Calculated properties

tetragonal Sn<sub>2</sub>GePb in I-42d, #122
functional: TM
calculated energy band gap: 0.00 eV

rhombohedral Pb<sub>4</sub>CdSe<sub>2</sub>Te<sub>3</sub> in R3m, #160
functional: M06-HF
calculated energy band gap: 5.97 eV

rhombohedral VB<sub>3</sub> in R-3m, #166, uniaxial [1-100] strain of +1.6%
functional: HSE06
calculated energy band gap: 0.00 eV

Al2SeSCl2 in Pm, +1.2% uniaxial strain along [010]
functional: GW (G₀W₀@HSE06)
calculated energy band gap: 5.95 eV

Cs3AlF6 in I4/mmm
functional: r2SCAN0
calculated energy band gap: 8.86 eV

trigonal CsCrS<sub>2</sub>O<sub>8</sub> in P-3, #147
functional: DD-r2SCANH
calculated energy band gap: 7.33 eV

tetragonal BaZnGa<sub>2</sub>Al in I-4m2, #119
functional: PBEsol
calculated energy band gap: 0.00 eV

monoclinic Ta<sub>2</sub>WRu<sub>4</sub>Co in C2/m, #12
functional: vdW-DF3-opt1
calculated energy band gap: 0.00 eV

trigonal GaBN<sub>2</sub> in P3m1, #156, +2% biaxial (0001) strain at constant perpendicular cell length
functional: GW (G₀W₀@r2SCAN)
calculated energy band gap: 4.86 eV

rhombohedral LaAlAs<sub>2</sub>O<sub>6</sub> in R-3, #148
functional: HSE06
calculated energy band gap: 4.36 eV

KPbBr3 in R-3c
functional: evGW0@r2SCAN
calculated energy band gap: 3.94 eV

La2NiO4 in I4/mmm
functional: HSE06
remark: not the ground state; doubtful
calculated energy band gap: 1.10 eV
measured: band gap 4.0 eV (K2NiF4 type)

Na4SrTe2F2 in P4/mmm
functional: r2SCAN+D4
calculated energy band gap: 0.90 eV

triclinic C<sub>10</sub>H<sub>14</sub>MgN<sub>4</sub>O<sub>8</sub> in P-1, #2, +0.75% equibiaxial strain in (001)
functional: CAM-B3LYP
calculated energy band gap: 8.08 eV

rhombohedral LuSF in R-3m, #166, strained +1.12% in shear between [0001] and [11-20]
functional: HSE06
calculated energy band gap: 3.36 eV

tetragonal Sr<sub>2</sub>ZrTiN<sub>4</sub> in P4mm, #99
functional: TASK
calculated energy band gap: 1.64 eV

tetragonal Cs<sub>2</sub>FeBrF<sub>6</sub> in I4/mmm, #139
functional: PBEsol
calculated energy band gap: 0.20 eV

tetragonal Pd<sub>4</sub>Cu<sub>3</sub>Ge in I4/mmm, #139
functional: LDA
calculated energy band gap: 0.00 eV

monoclinic C<sub>12</sub>H<sub>16</sub>CdN<sub>2</sub>O<sub>8</sub> in C2/m, #12, P = 3 GPa
functional: DSH
calculated energy band gap: 6.18 eV

tetragonal LuSbO<sub>4</sub> in I4<sub>1</sub>/amd, #141, constrained to the LuVO<sub>4</sub> lattice
functional: r2SCAN
remark: doubtful: two programs disagree under PBEsol
calculated energy band gap: 3.16 eV

orthorhombic C<sub>2</sub>Cl<sub>3</sub>N in Cmc2<sub>1</sub>, #36, P = 3 GPa
functional: LDA
calculated energy band gap: 3.36 eV

monoclinic Sn<sub>2</sub>TiTe<sub>6</sub> in C2/m, #12
functional: HSE06+D3(BJ)
calculated energy band gap: 0.00 eV

Nb3Fe in P4/mmm
functional: v2-sregTM
calculated energy band gap: 0.00 eV

tetragonal LuInSn<sub>2</sub> in P4/nmm, #129, strained +4.5% in shear between [110] and [001]
functional: optB86b-vdW
calculated energy band gap: 0.00 eV